First-principles data

[DFT-PBEsol] CuMn2Sn2 (P2/c), Sb dopant on a Sn site (6-fold site), on 1 of 12 sublattice sites: electronic density of states near the Fermi level (within about 0.4 eV) = 0.612 states/eV per atom, DOS spin polarization near EF = -5.69 %, total magnetic moment per cell = 26.1 μB, largest atomic spin magnetic moment = 2.519 μB
[r2SCAN+SOC] Y3Au2Al (P4/mmm): electronic density of states near the Fermi level (within about 0.4 eV) = 0.513 states/eV per atom
[DFT-PBEsol] ordered Cd0.2Zn0.8S0.4Se0.6 (Imm2), (100) slab, d_slab = 7.9 Å: ionization potential (IP) = 5.77 eV
[HSEsol] Ti4Mo3, (10-11) film, film thickness ~11 Å, {433}-oriented with respect to the parent cubic axes, Hf in place of the outermost Ti: electronic density of states near the Fermi level (within about 0.2 eV) = 0.890 states/eV per atom
[vdW-DF2] indium monotelluride (R-3m), sheet, 1 monolayer: cleavage energy = 0.21 J m⁻²
[DFT (r2SCAN)] Sc6ZnBi2 (P-62m), neutral H interstitial, 27-atom cell: largest host-atom relaxation distance = 0.087 Å
[HISS] RbK2P (Fm-3m) (remark: doubtful): directionally averaged hole effective mass (harmonic mean) = 1.167 m0
[PET-MAD-S 1.6 (machine-learned potential)] Y4InS3 (I4/mmm): bulk modulus B0 = 66 GPa
[DFT (LDA)] rock-salt ScP (Fm-3m): electronic density of states near the Fermi level (within about 0.4 eV) = 0.143 states/eV per atom
[HSE03] NaN3 (R-3m), (10-10) surface, 10.5 Å film: CBM depth below vacuum = 2.32 eV
[DFT (r2SCAN)] WTiSiGe3 (C2), (100) slab, d_slab = 4.2 Å: electron work function = 4.69 eV
[DFT (r2SCAN)] HfFe6Sn6 (P6/mmm), (10-11) slab, d_slab = 8.1 Å (remark: not the ground state): γ_surf = 1.02 J m⁻²
[DFT (r2SCAN)] CaGa4O7 (C2/c), Rh substituting for Ga (site 2 of 2), 1 in 8: lattice parameter a = 13.21 Å, b-axis length = 9.066 Å, c = 5.642 Å, average distance from the dopant site to its 4 nearest neighbors = 1.963 Å, relative change in volume per atom = 0.897 %
[DFT (r2SCAN)] ScIrGa2 (Cmcm), (110) slab, d_slab = 7.7 Å: electronic density of states near the Fermi level (within about 0.2 eV) = 0.563 states/eV per atom
[MACE-MPA-0 (machine-learned potential)] Ce5Fe2B6 (R-3m), neutral Ce vacancy (17-fold site), 52-atom cell, from the pure elements (remark: doubtful: it relaxed to a cell whose proportions differ from the given one's by over 8%): energy of formation = 2.14 eV
[hybrid DFT (HSE06)] Ni3ZnAl2 (P4/mmm), (110) slab, d_slab = 4.1 Å (remark: doubtful: it includes the strain energy of another functional's geometry): γ_surf = 1.72 J m⁻²
[PET-OMat-S (machine-learned potential)] RuRh5Al6 (Immm), (001) surface, 18.9 Å film: γ_surf = 1.90 J m⁻²
[DFT-PBEsol] MnPt4Co5 (P4/m): net magnetization = 1.33 μB/atom
[DFT-PBEsol] Ti3InO (Cmcm): electronic density of states near the Fermi level (within about 0.4 eV) = 0.654 states/eV per atom
[EV93] ordered PbS0.5Se0.5 (I41/amd), (001) slab, d_slab = 9.0 Å: CBM depth below vacuum = 2.87 eV
[TASK] Ta2Nb2CN3 (P-3m1), (11-20) slab, d_slab = 6.1 Å: electronic density of states near the Fermi level (within about 0.2 eV) = 0.383 states/eV per atom
[PET-MAD-S 1.6 (machine-learned potential)] Ba2Pt2Al3 (C2/m): G_VRH = 31.47 GPa, Young's modulus (Voigt–Reuss–Hill average) = 80.84 GPa, maximum phonon frequency at Γ (simulation cell) = 339.6 cm⁻¹, VRH Poisson's ratio = 0.284, isotropic aggregate VP = 3.781 km/s, transverse sound velocity vt of the polycrystalline aggregate = 2.076 km/s
[DFT (r2SCAN)] CsInBr3 (R-3), neutral Br vacancy, relative to the pure elements, supercell of 30 atoms: energy of formation = 2.42 eV
[DFT (r2SCAN)] Pt2SnSb3 (Pm): ΔHf = -0.51 eV/atom